DFT results

At the HSEsol level, CsRbSn₂I₆ (Pm) shows a volume of 44.7 Å³/atom.
According to r2SCAN, A-type gadolinia has a net moment of 0.00 μB/atom.